First-principles data

| Crystal | Symmetry | Case | Method | Remark | Result |
|---|---|---|---|---|---|
| Ti5Ni4P4 | #2 | Ni-site Co, substituted fraction x = 1/8 | BEEF-vdW | - | density of states N(E) averaged over approximately E_F ± 0.4 eV 0.723 states/eV per atom |
| Zn2GeSi2O8 | #12 | Si-site Sb, Sb doping level: 16.7% | RS-DDH | - | calculated occupied-unoccupied gap 2.355 eV; total spin moment per cell 1 μ_B; maximum atom-resolved spin moment 0.218 μ_B |
| Mg2LaY2 (001) | #63 | film 8.2 angstroms in thickness | DFT-PBEsol | - | density of states N(E) averaged over approximately E_F ± 0.2 eV 1.336 states/eV per atom |
| Zr3NbTe8 | #166 | two-dimensional structure, 1 ML | DFT-r2SCAN | doubtful | density of states N(E) averaged over approximately E_F ± 0.2 eV 0.237 states/eV per atom |
| GeSi12C3 | #8 | - | DFT (LDA) | - | density of states N(E) averaged over approximately E_F ± 0.4 eV 0.149 states/eV per atom |
| FeOs2RuAl8 | #6 | - | r2SCAN+rVV10 | doubtful: it includes the strain energy of another functional's geometry | enthalpy of mixing ΔH_mix from the Pmc21 end members OsRuAl4 and FeOsAl4 -7.969 meV atom⁻¹ |
| GeSbTe3 | #12 | - | DFT-PBEsol | - | crystal density 6.643 g/cc; avg. NN distance r_NN 2.961 Å; a 23.15 Å; cell length b 4.141 Å; lattice parameter c 6.021 Å; angle β between the conventional lattice vectors a and c 90.07 ° |
| Pd3Te2 (0001) | #155 | film 7.9 angstroms in thickness | DFT-r2SCAN | - | electron work function 5.21 eV |